the reaction Ir(acac)(CO)2* → Ir(CO)2* + acac* on Ir(111) precovered with 23.0 B per nm² (1.61 nm² cell, acac: acetylacetonate) was studied in rev-vdW-DF2 (remark: the layer has a lower arrangement that the search missed; the search may have missed a lower arrangement of the layer; DFT didn't follow the whole path), where its Ir-O distance in the transition state (breaking bond) equals 2.79 Å, its magnitude of the transition state's imaginary frequency (rigid slab) equals 205 cm-1, its net Bader charge on the adsorbate in the transition state equals -1.04 e and its zero-point correction to the forward barrier equals -0.06 eV.